Calculated properties

| formula | symmetry | case | experiment | method | remark | result |
|---|---|---|---|---|---|---|
| Ti3WMo2B4 | Amm2 | (021) face | - | r2SCAN meta-GGA | - | surface formation energy 3.35 J m-2 |
| Zr5Ga3 | P63/mcm | - | - | r2SCAN+rVV10 | - | ΔEf -0.59 eV atom⁻¹ |
| SbS2 | C2/m | iridium substitutional on antimony (IrSb) | - | r2SCAN+rVV10, against HSE06's band edges | - | acceptor ionisation energy (EA − EV) 1.03 eV; deepest defect transition level, from the nearer of the VBM and CBM 0.69 eV |
| ScFeAl | Amm2 | (011) face | - | r2SCAN meta-GGA | - | surface formation energy 1.69 J m-2 |
| Sn8Ge56Cl | P-42m | spin-unpolarized | - | r2SCAN meta-GGA | - | density 5.30 g/cc; energy of cohesion 3.70 eV atom⁻¹; D(EF) 0.11 per eV per atom |
| Mg2MnF6 | P-31m | - | - | r2SCAN+U | - | density 3.49 g/cc; E_compound − E_competing phases 23 meV/atom |
| Na6UMo4O18 | P-1 | (01-1) face | - | r2SCAN meta-GGA | - | surface formation energy 0.31 J m-2 |
| PrTiN2 | Pmmn | - | - | r2SCAN meta-GGA | - | G 97 GPa; modulus of elasticity 245 GPa |
| MnGaGe | P4/nmm | - | - | r2SCAN meta-GGA | - | ΔEf -0.12 eV atom⁻¹ |
| Ba2Zn6Si3 | P-62m | - | - | r2SCAN meta-GGA | - | G 35 GPa; modulus of elasticity 88 GPa |
| Ruddlesden-Popper Sr3Fe2O6 | - | - | - | r2SCAN+U | - | magnetic moment per atom 0.00 μB per atom |
| Hf3Ni7Si4 | C2/m | - | - | r2SCAN meta-GGA | - | elongation of the crystal's equilibrium form 1; ECS flatness 1.03; dominant facet family's share of the equilibrium crystal shape (ECS) area 29.3 %; weighted surface energy γ̄ (Wulff shape) 2.18 J m-2; formation energy of a 5 nm nanoparticle -0.524 eV atom⁻¹; sphericity Ψ of the equilibrium particle shape 0.94 |
| Ca2LaCd3 | Cmmm | - | - | r2SCAN meta-GGA | - | magnetic moment per atom 0.00 μB per atom |
| spinel Y2CdSe4 | Fd-3m | - | - | r2SCAN meta-GGA | - | density 4.98 g/cc; E_compound − E_competing phases 4 meV/atom; energy of cohesion 4.56 eV atom⁻¹ |
| monazite-type strontium selenate | - | - | - | the study of doping limits (r2SCAN, against HSE06's band edges) | - | p-type doping limit relative to the valence band maximum 1.78 eV |
| VWSe4 | Pmmn | - | - | r2SCAN+rVV10 | - | density 7.41 g/cc; E_compound − E_competing phases 35 meV/atom; energy of cohesion 4.72 eV atom⁻¹ |
| Tl4SiS4 | Cc | - | Tl4SiS4 (phase not stated): band gap 2.2 eV | HSE06 hybrid DFT | - | calculated VBM–CBM gap 2.44 eV |
| zinc-blende ZnSe | F-43m | - | - | r2SCAN, with the LDA for the positron | - | positron bulk lifetime τb 234 ps |
| AgCu2AsS4 | I-42m | - | - | HSE06 hybrid DFT | - | calculated VBM–CBM gap 1.46 eV |
| WAl4 | Cm | (010) face | - | r2SCAN meta-GGA | - | surface formation energy 1.61 J m-2 |
| LuZnGaO4 | R3m | - | - | r2SCAN meta-GGA | - | calculated VBM–CBM gap 2.80 eV |
| hexagonal iron germanide | - | (0001) face | - | r2SCAN meta-GGA | - | workfunction 5.05 eV |
| Hf2CoCuSn2 | I-42d | (101) surface, no spin | - | r2SCAN meta-GGA | - | surface formation energy 2.04 J m-2 |
| TaWB | Cmcm | (111) surface | - | r2SCAN meta-GGA | on (111), with the saddle 0.44 eV below the gas | kinetic barrier to dissociative adsorption of H2O gas with the r2SCAN meta-GGA 0.00 eV |
| UCr2Al20 | Fd-3m | - | - | r2SCAN meta-GGA | - | highest magnetic moment on any atom 2.12 μB; magnetic polarization J 0.18 T; absolute value of the spin polarization at EF 18 %; min(E_non-FM) − EFM 11 meV per magnetic atom |
| BaTi(PO4)2 | C2/m | - | - | r2SCAN meta-GGA | - | compression modulus 70 GPa |
| Ca2V3O8 | C2/m | - | - | HSE06 hybrid DFT | - | ε(0) 23.0 |
| Pt2Al | Pmma | (012) face | - | r2SCAN meta-GGA | - | workfunction 5.17 eV |
| Bi23AuTe24Se24 | Cm | (11-1) face | - | r2SCAN+rVV10 | - | surface formation energy 0.36 J m-2 |
| Ba8PbW16O51(TeO3)7 | Cm | - | - | r2SCAN meta-GGA | - | density 6.72 g/cc; E_compound − E_competing phases 20 meV/atom; energy of cohesion 5.81 eV atom⁻¹ |
| KAlTe2 | C2/c | (001) face | - | r2SCAN+rVV10 | - | surface formation energy 0.25 J m-2 |
| SbSe2 | C2/m | (001) face | - | DD-RSH-CAM, as a correction to r2SCAN+rVV10 | - | ionisation energy (DD-RSH-CAM) 4.76 eV; electron affinity χ calculated with DD-RSH-CAM 3.90 eV |